Computed values

MoO2(CH3)Br on Mo(111) | rev-vdW-DF2 (remark: this method missed its lab check) | formation energy referenced to solid Mo and gas-phase HBr, CH4, H2O and H2 -4.96 eV
amorphous InGaZnO4 with one O atom replaced by N, at an O site originally bonded to Ga at 1.88 Å, Zn at 2.06 Å, Ga at 2.15 Å, In at 2.18 Å, Fermi level at the conduction band minimum, against ½N2 and ½O2 | HSE06 (remark: a learned potential made the glass; not checked against measurements, and a related check on crystals missed; a single hole may be bound too weakly; one site in one model; may include the glass's own relaxation) | ΔEf (charge 0) 4.57 eV